DFT (PBE) run on Zr₂CN (space group R3̄m), (101̄0) surface plane, 5.6 Å film finished: work function = 3.75 eV
r2SCAN meta-GGA run on NbAsP, (100) film, about 8 Å thick (on the ordered crystal's own axes), with Sb for the outermost As finished: work function = 3.85 eV
DFT (PBEsol) run on RhGe (space group Pnma), (001) surface, 6.5 Å film finished: work function = 4.68 eV
DFT (PBEsol) run on ThCr2Si2-type BaRh₂As₂, (101) surface plane, 11.5 Å film finished: work function = 4.13 eV
DFT (PBE) run on hcp Pb (space group P6₃/mmc), (0001) surface plane, 8.8 Å film finished: work function = 4.04 eV; vs experiment: Pb (Fm-3m): work function = 4 eV (photoelectric)
r2SCAN meta-GGA run on epsilon-Cu₃Sn (space group Pmmn), (100) surface plane, 4.3 Å film finished: work function = 4.60 eV
r2SCAN+D3(BJ) run on GaAl₂ (space group C2/m), (100) surface plane, 7.0 Å film finished: work function = 3.96 eV
DFT-LDA run on FeCoN (space group Pmn21), (100) surface, 4.2 Å film finished: work function = 4.33 eV
DFT (PBEsol) run on HfVGe, (001)-cut slab, about 7 Å thick (on the ordered crystal's own axes) finished: work function = 3.33 eV
r2SCAN meta-GGA run on FePt₂Hg (space group P4/mmm), (110) surface plane, 8.1 Å film finished: work function = 4.76 eV
r2SCAN meta-GGA run on WMoGe₂Si₂ (space group P4mm), (110) surface plane, 4.6 Å film finished: work function = 4.60 eV
DFT (PBE) run on W₂Mo₃ (space group C2/m), (100) surface plane, 12.9 Å film finished: work function = 4.11 eV
DFT (PBEsol) run on HfTiN₂ (space group P6̄m2), (112̄0) surface plane, 4.5 Å film finished: work function = 3.77 eV
DFT (PBE) run on MoC (space group F4̄3m), (110) surface plane, 9.9 Å film finished: work function = 4.83 eV; vs experiment: MoC (phase not stated): work function = 3.8 eV
DFT (PBE) run on BaAl₄ (space group I4/mmm), (100) surface plane, 13.7 Å film finished: work function = 3.45 eV
DFT (PBEsol) run on CoPdNi (space group P3m1), (112̄0) surface plane, 3.9 Å film finished: work function = 4.70 eV
DFT (PBE) run on YTlGe (space group Cmcm), (010) surface plane, 10.3 Å film finished: work function = 3.35 eV
DFT (PBE) run on Ba₂PdO₃ (space group Immm), (010) surface plane, 6.2 Å film finished: work function = 3.25 eV
DFT (PBE) run on BP, (10-10) film, about 8 Å thick, with In for the outermost B finished: work function = 4.20 eV
DFT (PBE) run on GaBi (space group P4/nmm), (100) surface, 7.0 Å film finished: work function = 4.25 eV
DFT (PBE) run on Li₂AgAl (space group F4̄3m), (110) surface plane, 4.4 Å film finished: work function = 3.27 eV
DFT-LDA run on Rb₂PdTe₂ (space group Immm), (100) surface plane, 7.9 Å film finished: work function = 3.14 eV
PBE+D3(BJ) run on Hg2PBr (space group R3m), sheet, 1 layer (remark: doubtful) finished: work function = 4.90 eV
r2SCAN+rVV10 run on LaPd2Ge2 (space group I4/mmm), (100) surface, 8.7 Å film finished: work function = 4.08 eV
DFT (PBE) run on PdTeSe (space group P3m1), (112̄0) surface plane, 5.8 Å film finished: work function = 4.90 eV
r2SCAN meta-GGA run on Te (space group Cmmm), (100) surface plane, 4.5 Å film finished: work function = 4.37 eV; vs experiment: Te (amorphous): work function = 4.95 eV
DFT (PBE) run on TiSi (space group Cmmm), (100) surface plane, 10.9 Å film finished: work function = 3.87 eV
DFT (PBEsol) run on TaNb₃N₄ (space group P6̄m2), (112̄0) surface plane, 7.4 Å film finished: work function = 4.06 eV
DFT (PBEsol) run on CuSbS2 (space group Pmn21), (100) surface, 5.8 Å film finished: work function = 4.29 eV; vs experiment: CuSbS2 (Pnma): work function = 4.73 eV (XPS)
DFT (PBE) run on InSb, (010)-cut slab, about 9 Å thick, with Bi for the outermost Sb finished: work function = 4.15 eV
DFT (PBEsol) run on TiAu4 (space group I4/m), (110) surface, 4.6 Å film finished: work function = 4.81 eV
DFT (PBEsol) run on AgCu (space group R3̄m), (112̄0) surface plane, 6.9 Å film finished: work function = 4.33 eV